DFT results

With r²SCAN+rVV10, we obtain for a t-ZrO2 (110) slab in vacuum (P42/nmc, 6 cation layers) (hkl in the 3.6 × 3.6 × 5.2 Å cell setting, 3 H2O/26 Å² adsorbed on each face) (remark: not checked against measurements) a tensile (+) or compressive (−) surface stress along the cell's 5.08 Å axis of -0.67 N/m, a diagonal component of the surface stress tensor perpendicular to the 5.08 Å lattice vector (tension taken as positive) of 0.25 N/m and a magnitude of the surface shear stress along the 5.08 Å cell edge of 0.01 N/m.